Calculated properties

LDA gives SSeTe₄Zr₃ [P3m1] (biaxial ε∥ = -2%, (0001) plane) a density of states within about 0.2 eV of the Fermi level of 0.348 states/eV per atom, an energy relative to the unstrained cell of 7.455 meV/atom and a mean in-plane stress, positive in tension of -2.137 GPa. r2SCAN predicts that cadmium germanium diphosphide chalcopyrite (uniaxial [001] strain of -1.5%, laterally clamped) has a lowest optical phonon at the zone centre (negative if imaginary) of 63.43 cm⁻¹. r2SCAN predicts that intermetallic RuIr₇ [Fm3̄m] has a phonon-limited resistivity at 300 K of 5.5 μΩ cm. r2SCAN+rVV10 predicts that Fe₂LiPSi [I4mm] has a formation energy of -0.25 eV per atom. PBEsol predicts that ordered Al₁.₅Ga₀.₅STe₂ [P1] has a mean electronic relative permittivity of 7.609 and a long-wavelength refractive index (mean over directions) of 2.759. OFR2 gives V3Ta2MoC6 [P4mm] a formation energy of -0.50 eV per atom. r2SCAN predicts that intermetallic MoW₂ [Cmme] has a density of states within about 0.2 eV of the Fermi level of 0.466 states/eV per atom, a Drude plasma energy (mean over directions) of 7.528 eV and a resistivity times mean free path, ρλ (mean over directions) of 8.058 10⁻¹⁶ Ω m². GLLB-SC gives Hf₂N₂Se [P3̄m1] a calculated smallest direct gap of 2.836 eV.